Simulation summary

HSE06 ΔSCF on r2SCAN geometries run on a-InGaZnO4 (low density, 4.75 g/cc), O atom (neighbours Ga at 1.85 Å (which has 4 O), In at 2.11 Å (5 O), In at 2.12 Å (6 O)), defect-free, melt-quenched sample 8 (remark: not checked against measurements; a learned potential made the glass) finished: O 1s core-level shift (CLS) from the mean O binding energy in the pristine film = -0.14 eV
HSE06 ΔSCF on r2SCAN+rVV10 geometries run on bare Si(100), with buckled dimers (p(2×2)), O atom (in C2F3O2; bonded to C, and to Si of the surface; one of 2 alike) of reacted CF3COOH (split into C2F3O2 (on Si) and H (on Si)), coverage 0.85 per nm² (remark: not checked against measurements; other products may be lower) finished: O 1s core-level shift with respect to C-bound O in gaseous CF3COOH = -3.26 eV
PBEsol ΔSCF on r2SCAN+rVV10 geometries run on (101) face of alpha-cristobalite SiO2 carrying 4.9 hydroxyls per square nanometre as single silanols, O atom (in ClH2HfO2; bonded to H and Hf; one of 2 alike) of the adsorbed product of the step O-HfCl2(OH)* + H2O → O-HfCl(OH)2* + HCl (earlier: HfCl4 binds at O-H and loses Cl as HCl, then H2O replaces the grafted group's Cl with OH, releasing HCl), adsorption density 0.61 nm⁻² (remark: not checked against measurements; the product may have lower forms) finished: O 1s CLS relative to O coordinated to 2 H in an isolated H2O molecule = -1.93 eV
r2SCAN ΔSCF run on α-Al2O3 in R-3c, Sc on Al's site, charge 0, atom: O with 3 Al at 1.84 to 1.98 Å and 1 Sc at 2.13 Å, 2.1 Å from the defect (remark: such values missed their lab check) finished: change in oxygen 1s binding energy from its perfect-crystal value = -0.26 eV, O 1s BE shift due to initial-state effects, relative to the perfect lattice = -0.10 eV, final-state relaxation contribution to the O 1s BE shift from the perfect-lattice value = -0.16 eV
r2SCAN ΔSCF run on amorphous phase of In-Ga-Zn-O with 2:1:3 cation stoichiometry, O atom (neighbours Ga at 1.86 Å (which has 4 O), Zn at 2.11 Å (4 O), Zn at 2.13 Å (4 O), In at 2.19 Å (5 O); 2.4 Å from the defect) at an O vacancy holding one H (charge +1; as H on metal; the missing O was bonded to 2 In, 1 Ga and 1 Zn; nearest metals In at 2.1 Å, In at 2.3 Å, Ga at 2.3 Å, Zn at 3.0 Å and Zn at 3.4 Å) (remark: not checked against measurements; a learned potential made the glass; without the cell's charged background, about 0.2 eV higher per unit of positive charge) finished: O 1s core-level shift (CLS) from the mean O binding energy in the pristine film = 0.46 eV
HSE06 ΔSCF on r2SCAN geometries run on monoclinic HfO2, Y–H complex (Y(Hf)–H(i)), charge 0, atom: O with 1 H at 0.98 Å, 2 Hf at 2.14 to 2.24 Å, 1 Y at 2.27 Å and 1 O at 2.57 Å, 1.0 Å from the defect (remark: such values missed their lab check) finished: O 1s BE shift referenced to the same crystallographic site in the pristine host = 2.16 eV, O 1s core-level binding energy shift relative to the average over O sites in the perfect crystal = 1.90 eV
PBEsol ΔSCF on r2SCAN+rVV10 geometries run on bare Al(111) surface, O atom (bonded to 3 Al of the surface) of adsorbed atomic O, adsorption density 0.91 nm⁻² (remark: not checked against measurements) finished: O 1s chemical shift from oxygen bonded to 2 H in the free H2O molecule, vacuum-referenced by adding the adsorbate-free surface's work function = -4.76 eV
HSE06 ΔSCF run on bilayer of a-Al2O3 on top of a-SiO2, O atom (bonded to 2 Si at 1.67 to 1.81 Å and 1 Al at 1.89 Å; 4.6 Å from the defect's centre; 0.5 Å into the amorphous Al2O3 from the interface) at an O vacancy (charge +2; 1.7 Å into the amorphous SiO2 from the interface) in a stack (remark: atoms' shifts narrowly missed their lab check; one small model of the interface; atoms move off their sites; not converged with the cell's size) finished: ΔBE (O 1s, same atom, with defect minus without) = 3.84 eV
r2SCAN ΔSCF run on amorphous phase of In-Ga-Zn-O with 1:2:1 cation stoichiometry, O atom (neighbours Ga at 1.90 Å (which has 4 O), Zn at 1.99 Å (4 O), In at 2.13 Å (6 O), In at 2.20 Å (6 O)), defect-free, melt-quenched sample 4 (remark: not checked against measurements; a learned potential made the glass) finished: O 1s core-level shift (CLS) from the mean O binding energy in the pristine film = 0.52 eV
r2SCAN ΔSCF run on amorphous In-Ga-Zn oxide (In:Ga:Zn = 3:1:2), O atom (neighbours Ga at 1.87 Å (which has 4 O), Zn at 1.96 Å (4 O), Zn at 2.04 Å (4 O), In at 2.17 Å (5 O)), defect-free, quenched sample 1 (remark: not checked against measurements; a learned potential made the glass) finished: O 1s core-level shift (CLS) from the mean O binding energy in the pristine film = 0.67 eV
r2SCAN ΔSCF run on c-In2O3, In-site Ge (Ge(In)), charge +1, on the In site with 6 O at 2.18 Å, atom: O with 1 Ge at 1.95 Å and 3 In at 2.20 to 2.29 Å, 2.0 Å from the defect (remark: such values missed their lab check) finished: change in oxygen 1s binding energy from its perfect-crystal value = 0.58 eV, O 1s BE shift due to initial-state effects, relative to the perfect lattice = 0.58 eV, final-state relaxation contribution to the O 1s BE shift from the perfect-lattice value = 0.00 eV
HSE06 ΔSCF on r2SCAN geometries run on wurtzite ZnO, vacant Zn site (Va(Zn)), charge -2, atom: O with 3 Zn at 1.88 to 1.89 Å, 2.2 Å from the defect (remark: such values missed their lab check) finished: change in oxygen 1s binding energy from its perfect-crystal value = -1.91 eV
r2SCAN ΔSCF on HSE06 geometries run on amorphous Al2O3 on amorphous In3GaZn2O8, O atom (bonded to 2 Al at 1.72 to 1.83 Å and 1 Zn at 1.92 Å; 0.6 Å into the amorphous Al2O3 from the interface) in a stack (remark: atoms' shifts narrowly missed their lab check; one small model of the interface; includes this model's interface dipole) finished: EB − ⟨EB⟩ for O 1s (average taken inside the amorphous In3GaZn2O8) = 0.47 eV
PBEsol ΔSCF on HSE06 geometries run on amorphous SiO2 on amorphous InGaZnO4, O atom (bonded to 2 Ga at 1.84 Å and 1 In at 2.34 Å; 1.7 Å from the defect's centre; 3.9 Å into the amorphous InGaZnO4 from the interface) at a Ga vacancy with added H (charge -2; 2.9 Å into the amorphous InGaZnO4 from the interface) in a stack (remark: atoms' shifts narrowly missed their lab check; one small model of the interface; includes a wider rearrangement of the stack) finished: O 1s chemical shift from the average binding energy in the bulk-like region of the amorphous InGaZnO4 in the absence of the defect = -0.29 eV, O 1s core-level shift in the initial-state approximation, relative to the average for atoms inside the amorphous InGaZnO4 in the absence of the defect = -0.56 eV, final-state relaxation component of the oxygen 1s photoemission shift from the average line inside the amorphous InGaZnO4 before the defect is introduced = 0.27 eV
HSE06 ΔSCF on r2SCAN geometries run on wurtzite GaN in P63mc, O on N's site next to a vacancy of N, charge 0, atom: O with 4 Ga at 1.93 to 2.20 Å, part of the defect (remark: such values missed their lab check) finished: O 1s core-level binding energy shift relative to substitutional O on the N site in charge state +1 = -1.11 eV
PBEsol ΔSCF on HSE06 geometries run on model 2 of the SiO2/Si(111) interface, O atom (bonded to 2 Si at 1.62 Å with an angle of 144°; 5.5 Å into the amorphous SiO2 from the interface) in a stack (remark: atoms' shifts narrowly missed their lab check; one small model of the interface) finished: EB − ⟨EB⟩ for O 1s (average taken inside the amorphous SiO2) = 0.07 eV, ΔEB(O 1s, initial state) relative to the amorphous SiO2 interior mean = 0.08 eV, final-state contribution to the O 1s core-level shift relative to the mean line inside the amorphous SiO2 = -0.01 eV